1. V_O + H near the interface of a-Al2O3 on a-InGaZnO4, 0.4 Å into the amorphous Al2O3 from interface 2: HISS (remark: one site in one model; includes a wider rearrangement of the stack; an unsure charge correction; a lower structure may be missing; the passivant doesn't stay bonded at the defect; not checked against measurements) detachment energy of hydrogen as a free atom, with the charge state staying at +2 1.81 eV, H binding energy with E_F at the valence band edge of a-InGaZnO4 (free-atom reference, positive = bound) 6.69 eV, detachment energy of hydrogen as a free atom when the Fermi level lies at midgap of amorphous InGaZnO4 4.92 eV, binding energy with respect to atomic H (positive = exothermic binding) at E_F = E_C of amorphous InGaZnO4 3.14 eV
2. an O vacancy with added H near the interface of amorphous SiO2 on amorphous InGaZnO4 (model 2), 0.5 Å into the amorphous InGaZnO4 from interface 2: HSE06 (remark: one site in one model; the defect moves or rebonds away from this site; a lower structure may be missing; not checked against measurements) binding energy with respect to atomic H (positive = exothermic binding) at E_F = E_C of amorphous InGaZnO4 2.35 eV
3. ordinary bond between two Si atoms with extra H close to where SiO2 meets the (001) face of silicon (interface model 3), 1.6 Å into the Si from interface 1: HSE06 (remark: one site in one model; the passivant doesn't stay bonded at the defect; the defect moves or rebonds away from this site; not checked against measurements) detachment energy of hydrogen as a free atom, with the charge state staying at 0 1.76 eV, energy gained on binding a free hydrogen atom when the Fermi level lies at silicon mid-gap 1.76 eV, hydrogen binding energy referenced to the free atom for a Fermi level at the silicon conduction band edge (positive when bound) 1.86 eV
4. Si vacancy with added H near the interface of SiO2 on the polar faces of 4H-SiC, 3.2 Å into the 4H-SiC from interface 1, the Si face, (0001), of 4H-SiC against SiO2: HSE06 (remark: one site in one model; not checked against measurements) detachment energy of hydrogen as a free atom, with the charge state staying at -1 4.24 eV, detachment energy of hydrogen as a free atom, with the charge state staying at -2 4.30 eV, detachment energy of hydrogen as a free atom, with the charge state staying at -3 4.40 eV, energy released on binding a free H atom with the Fermi level at the bottom of the 4H-SiC conduction band 4.40 eV
5. an O vacancy with added H near the interface of amorphous Al2O3 on amorphous InGaZn4O7, 2.2 Å into the amorphous InGaZn4O7 from interface 1: HSE06 (remark: one site in one model; a lower structure may be missing; the passivant doesn't stay bonded at the defect; includes a wider rearrangement of the stack; its depth differs with its charge; not checked against measurements) H binding energy with E_F at the valence band edge of a-InGaZn4O7 (free-atom reference, positive = bound) 4.67 eV, detachment energy of hydrogen as a free atom when the Fermi level lies at midgap of amorphous InGaZn4O7 3.43 eV
6. W on Ga's site with added H near the interface of amorphous Al2O3 on amorphous InGa3Zn2O8, 0.6 Å into the amorphous InGa3Zn2O8 from interface 1: HSE06 (remark: one site in one model; includes a wider rearrangement of the stack; the passivant doesn't stay bonded at the defect; an unsure charge correction; not checked against measurements) H binding energy with E_F at the valence band edge of a-InGa3Zn2O8 (free-atom reference, positive = bound) 7.25 eV, detachment energy of hydrogen as a free atom when the Fermi level lies at midgap of amorphous InGa3Zn2O8 5.82 eV, binding energy with respect to atomic H (positive = exothermic binding) at E_F = E_C of amorphous InGa3Zn2O8 4.39 eV
7. W_In-H complex near the amorphous Al2O3/bixbyite In2O3(001) interface, 3.7 Å into the bixbyite In2O3 from interface 1: r2SCAN (remark: one site in one model; the passivant doesn't stay bonded at the defect; not checked against measurements) detachment energy of hydrogen as a free atom, with the charge state staying at +3 2.04 eV, detachment energy of hydrogen as a free atom, with the charge state staying at +2 1.67 eV, energy gained by binding a free H atom with the Fermi level at the top of the valence band of bixbyite In2O3 3.52 eV, H binding energy E_b (free-atom reference, positive if bound, E_F at bixbyite In2O3 midgap) 2.69 eV, energy gain on capture of a neutral H atom from vacuum (Fermi level at the CBM of In2O3 in the bixbyite structure, positive if exothermic) 2.04 eV